* InGaZnO4 (P2/m), native O interstitial adjacent to a Hf-for-In substitution, Ga and Zn ordered in rows, charge 0, spin 1/2, on the In site with 6 O at a mean 2.19 Å, about Cs symmetry, nucleus: In with 6 O at 2.08 to 2.31 Å, 2.08 Å from the atom with the most spin, mean of 2 alike: PBEsol on HSE06 geometries (remark: this charge is never the stable one; the isotropic part lacks core polarization) isotropic part of the ¹¹⁵In hyperfine interaction -88.6 MHz, ¹¹⁵In anisotropic HF coupling A_aniso (A∥ = A_iso + 2A_aniso) -1.08 MHz
* rutile GeO2, Ge vacancy adjacent to a Si-for-Ge substitution, global-minimum configuration found for each charge state: DD-r²SCAN (remark: the supercell may bias an open shell's anisotropy; not checked against measurements) dE_f/dε_∥ ((001) biaxial strain, tension positive, charge state -3, EF = E_VBM) -194 meV/%, rate of change of the formation energy with uniaxial-stress tensile strain along [100], q = -3, Fermi energy at the valence band edge, lowest value over orientations -62 meV/%, maximum strain derivative of the defect formation energy over orientations, uniaxial tension along [100], charge state -3, Fermi level at the VBM -40 meV/%